When Ag₂GaBTe₃Se (P1, #1) is calculated with DFT (PBEsol) (remark: doubtful), the static dielectric constant is 13.8.
We ran PET-OMat-S (machine-learned potential) on Co₂Sn₃Pb (Fmm2, #42) (at 6 GPa) and found that its volume is 18.1 Å³ per atom.
When Tl₂CdZnF₆ (P4/mmm, #123) (+1.2% biaxial strain in the (001) plane) is calculated with DFT (PBEsol), the calculated smallest direct gap is 3.727 eV.
We ran DFT (LDA) on Rh₂AlB₂ (I4/mmm, #139) and found that its density of states within about 0.2 eV of the Fermi level is 0.354 states/eV per atom.